Computed values

## adsorbed H atom on the Ru/Si-terminated RuSi(110) surface (CsCl-type lattice) pre-dosed with 5.1 I per nm², cell cross-section 0.97 nm^2
RPBE//rev-vdW-DF2 results
remark: the same calculation in rev-vdW-DF2 missed its lab check on clean surfaces; the layer rearranges into a higher form than its reference, and a lower one may exist
ΔE_form, H2(g) reference: 0.23 eV
change in adsorption energy relative to the clean surface (positive = weaker binding): 0.32 eV

## O at an interstitial site in amorphous InGaZnO4 formed by cooling at 270 K/ps, site that relaxes to a peroxide ion in charge state 0, with one O bonded to two Ga at 1.98 and 2.12 Å and the second O to two In at 2.09 and 2.22 Å, E_F = E_CBM, μ referenced to ½O2
r2SCAN meta-GGA results
remark: a learned potential made the glass; not checked against measurements, and a related check on crystals missed; one site in one model; includes a lasting rearrangement of the glass
E_f (q = -2): -1.58 eV

## cyclo[C(CH3)CH2CH2CH2CH2]* on D0₂₃-ZrAl3(110), Al termination
r²SCAN+rVV10//rev-vdW-DF2 results
remark: the same calculation in rev-vdW-DF2 missed its lab check
E_f (vs. CH4(g), H2(g)): 4.68 eV

## interstitial oxygen near the interface between SiO2 and Si(001), 7.0 Å into the Si from interface 1, bonded to 2 Si at charge 0, Fermi level at the VBM of Si, against O2 molecules
HISS results
remark: one site in one model; not checked against measurements
E_f (q = 0): -2.95 eV

## atomic H adsorbed on Ru(10-15) precovered with 11.8 B per nm², 1.35 nm² cell
r²SCAN+rVV10//rev-vdW-DF2 results
remark: the same calculation in rev-vdW-DF2 missed its lab check on clean surfaces
ΔE_form, H2(g) reference: -0.68 eV
change in adsorption energy relative to the clean surface (positive = weaker binding): 0.07 eV

## CH2CHCH adsorbed on Ni-terminated δ-Ni2Si(100) (axes b < a < c) precovered with 11.5 Si per nm², 1.05 nm² cell
r²SCAN+rVV10//rev-vdW-DF2 results
remark: the same calculation in rev-vdW-DF2 missed its lab check on clean surfaces; the surface itself rearranges
E_f (vs. CH4(g), H2(g)): 2.52 eV
change in adsorption energy relative to the clean surface (positive = weaker binding): -0.53 eV

## CHC adsorbed on Sc/Si-terminated ScSi(010) (axes c < a < b)
r²SCAN+rVV10//rev-vdW-DF2 results
remark: the same calculation in rev-vdW-DF2 missed its lab check
E_f (vs. CH4(g), H2(g)): 3.29 eV

## substitutional N on the O site near the interface of Al2O3 on GaN(0001), 1.1 Å into the amorphous Al2O3 from interface 1, the Ga face, (0001), of GaN against Al2O3, at a site bonded to 2 Al + 1 Ga, Fermi level at the VBM of GaN, against N2 molecules and O2 molecules
HISS results
remark: one site in one model; includes a wider rearrangement of the stack; its depth differs with its charge; not checked against measurements
E_f (q = +2): 3.45 eV
E_f (q = +1): 4.87 eV

## interstitial O in amorphous Ga-Zn oxide (Ga:Zn = 1:2), at a site where it rests at charge 0 as a peroxide ion, with O bonded to Ga at 1.94 Å, Ga at 1.94 Å, and O bonded to Zn at 2.05 Å, Zn at 2.06 Å, Fermi level at the conduction band minimum, against ½O2
DD-PBE0 results
remark: a learned potential made the glass; not checked against measurements, and a related check on crystals missed; a single hole may be bound too weakly; one site in one model
E_f (q = -1): -0.69 eV

## O interstitial near the amorphous HfO2/amorphous Al2O3 interface, 0.1 Å into the amorphous Al2O3 from interface 2, bonded to 1 Al + 2 Hf + 1 O at charge 0, bonded to 1 Al + 2 Hf at charge -2, Fermi level at the VBM of amorphous HfO2, against O2 molecules
r2SCAN meta-GGA results
remark: one site in one model; not converged with the cell's size; not checked against measurements
E_f (q = 0): 0.70 eV
E_f (q = -1): 1.68 eV

## SiH3SiHSiH3 adsorbed on Si-terminated NbSi2(10-12) precovered with 13.7 Si per nm², 1.53 nm² cell
optB88-vdW//rev-vdW-DF2 results
remark: the same calculation in rev-vdW-DF2 missed its lab check on clean surfaces; the layer has a lower arrangement that the search missed
E_f (vs. SiH4(g), H2(g)): -1.04 eV

## Ni adatom on Al-terminated Ni2Al3(10-11)
optB88-vdW//rev-vdW-DF2 results
remark: the same calculation in rev-vdW-DF2 missed its lab check; a site beneath the surface is lower
E_f vs. bulk Ni: -0.13 eV

## interstitial oxygen near the interface between GeO2 and Ge(001), 0.6 Å deep into amorphous GeO2 (interface 1), Q = 0 bonded to 2 Ge, Q = -2 bonded to 2 Ge, Fermi level at the Ge valence band maximum, with respect to O2 molecules
HISS results
remark: one site in one model; the defect moves or rebonds away from this site; not checked against measurements
E_f (q = 0): -2.56 eV

## SiH2I adsorbed on Si-terminated MnP-type RhSi(011) (axes b < a < c) precovered with 8.8 Cl per nm², cell cross-section 1.58 nm^2
rev-vdW-DF2 results
remark: this method missed its lab check on clean surfaces
ΔE_f (vs. SiH4(g), HI(g), H2(g)): -2.02 eV
change in adsorption energy relative to the clean surface (positive = weaker binding): 0.30 eV

## OOH on Ir(111) with 1.9 preadsorbed MeCp ligands per nm², cell cross-section 1.61 nm^2
optB88-vdW//rev-vdW-DF2 results
remark: the same calculation in rev-vdW-DF2 missed its lab check on clean surfaces; an adsorbed state may be short-lived
E_f (vs. H2O(g), H2(g)): 2.80 eV

## C atom in an interstitial position near the boundary between nitrided SiO2 and 4H-SiC polar faces, 0.6 Å into the amorphous SiO2 from interface 2, the C face, (000-1), of 4H-SiC against nitrided SiO2, bonded to 2 C at charge +2, bonded to 1 C + 3 Si at charge -2, Fermi level at the VBM of 4H-SiC, against graphite
HSE06 hybrid DFT results
remark: one site in one model; includes a wider rearrangement of the stack; the defect moves or rebonds away from this site; not converged with the cell's size; not checked against measurements
E_f (q = +1): -0.37 eV

## HfNF2 on Hf/N-terminated HfN(100)
RPBE//rev-vdW-DF2 results
remark: the same calculation in rev-vdW-DF2 missed its lab check
formation energy (reference phases: Hf(s), HF(g), NH3(g), H2(g)): -4.26 eV

## Si on Hf's site near the interface of monoclinic HfO2(001) on amorphous SiO2, 0.4 Å into the monoclinic HfO2 from interface 2, at a site bonded to 7 O, Fermi level at the VBM of monoclinic HfO2, against Si and hcp Hf
r2SCAN meta-GGA results
remark: one site in one model; includes a wider rearrangement of the stack; not converged with the cell's size; not checked against measurements
E_f (q = -2): 11.98 eV

## substitutional Ga on the As site near the interface of Al2O3 on In0.5Ga0.5As(110), 3.1 Å into the In0.5Ga0.5As from interface 1, the upper (110) face of In0.5Ga0.5As against Al2O3, at a site bonded to 2 Ga + 2 In, Fermi level at the VBM of In0.5Ga0.5As, against α-Ga and grey As
HSE06 hybrid DFT results
remark: one site in one model; a hybrid's energy for a metal is a doubtful reference; not checked against measurements
E_f (q = +2): 1.78 eV
E_f (q = +1): 1.85 eV
E_f (q = 0): 1.77 eV
E_f (q = -1): 2.67 eV
E_f (q = -2): 3.42 eV

## Cu(cyclo[CCH2CH2CHCHCH2CH2CH])(hfac) adsorbed on Al/Cu-terminated θ-CuAl2(101), hfac: hexafluoroacetylacetonate
r²SCAN+rVV10//rev-vdW-DF2 results
remark: the same calculation in rev-vdW-DF2 missed its lab check
reaction energy of formation from solid copper and the gases CH4, H2O, HF and H2: 17.35 eV

## Cu interstitial near the amorphous Al2O3/amorphous InGaZn4O7 interface, 1.8 Å into the amorphous Al2O3 from interface 1, bonded to 4 O at charge +3, bonded to 4 O at charge +1, Fermi level at the VBM of amorphous InGaZn4O7, against fcc Cu
HSE06 hybrid DFT results
remark: one site in one model; a hybrid's energy for a metal is a doubtful reference; not checked against measurements
E_f (q = +1): -1.21 eV

## adsorbed cyclo-CH2CH2CHCHCH on the (100) surface of rhodium
rev-vdW-DF2 results
remark: this method missed its lab check
E_f (vs. CH4(g), H2(g)): 3.37 eV

## AlH(CH3) adsorbed on the Al-terminated (110) face of Al3Ta after preadsorption of 3.6 N(CH3)2 species per nm², cell cross-section 1.4 nm^2
RPBE//rev-vdW-DF2 results
remark: the same calculation in rev-vdW-DF2 missed its lab check on clean surfaces; an adsorbed state may be short-lived
E_f relative to Al(s) and CH4(g): 0.39 eV
change in adsorption energy relative to the clean surface (positive = weaker binding): 0.01 eV

## silicon vacancy (V_Si) near the interface of SiO2 with (001)-oriented Si0.75Ge0.25 coherently strained to silicon, in Si0.75Ge0.25, 3.5 Å off interface 1, site with 1 Ge and 3 Si bonds, E_F − E_VBM(Si0.75Ge0.25) = 0, Si as reservoir
HISS results
remark: one site in one model; a nearby site is lower; a lower state of another sort isn't counted; includes a wider rearrangement of the stack; not checked against measurements
E_f (q = 0): 4.40 eV